With LDA, we obtain for ScBiSe3 [P21/m] a theoretical direct band gap of 1.045 eV. Calculations on a (001)-oriented surface of tin dioxide (SnO2) [#227] (thickness t = 9.0 Å) with GGA-PBEsol yield a theoretical direct band gap of 1.166 eV. Measurements on bulk SnO2 (P42/mnm) find a band gap of 3.6 eV (bulk). With HISS, we obtain for a (110)-oriented surface of Tl3In2I5 [#12] (thickness t = 9.2 Å) a theoretical direct band gap of 2.941 eV. Calculations on ordered SrS0.2Se0.8 [#139] with r²SCAN yield a theoretical direct band gap of 2.727 eV. Calculations on the (100) surface of LiCl2 [P-1] (7.0 Å film) with GGA-PBEsol yield a theoretical direct band gap of 2.977 eV. With HSE06+D3, we obtain for a sheet of GeSSe [Pmm2] (2 layers) a theoretical direct band gap of 1.184 eV. With GGA-PBEsol, we obtain for a (111)-oriented surface of Fr2PdBr6 [#225] (thickness t = 6.2 Å) a theoretical direct band gap of 1.123 eV. Calculations on a (001)-oriented surface of BaTiS4 [#15] (thickness t = 8.3 Å) with r²SCAN yield a theoretical direct band gap of 1.600 eV. Calculations on AgZn2GaO4 [#121] with HISS yield a theoretical direct band gap of 2.786 eV. With HSE12, we obtain for a (11-20)-oriented surface of KCd2Zn2As3 [#166] (thickness t = 6.3 Å) a theoretical direct band gap of 1.355 eV. Calculations on the (11-20) surface of YTlGeBr6 [P312] (10.8 Å film) with r²SCAN yield a theoretical direct band gap of 3.576 eV. Calculations on VIrCuGa [#216] with HSE06 (remark: doubtful) yield a theoretical direct band gap of 1.209 eV. Calculations on a (110)-oriented surface of Ca2Hf3O8 [#12] (thickness t = 5.5 Å) with N12 yield a theoretical direct band gap of 3.724 eV. With rev-vdW-DF2, we obtain for AlSCl [#156] a theoretical direct band gap of 3.734 eV. Calculations on a (010)-oriented surface of ZrPdGe [#11] (thickness t = 3.9 Å) with HSE06 yield a theoretical direct band gap of 0.411 eV. Calculations on a (110)-oriented surface of ordered Mg0.5Hg0.5Te [#122] (thickness t = 6.8 Å) with r²SCAN yield a theoretical direct band gap of 1.868 eV.